Simulation summary

compound & space group & case & theory & mean Ba–neighbor distance (15 nearest neighbors) [Å] & mean Sr–neighbor distance (15 nearest neighbors) [Å] \\
\hline
BaSrCu2Ge4 & C2/m & 2 + 2 superlattice & r2SCAN & 3.426 & 3.397 \\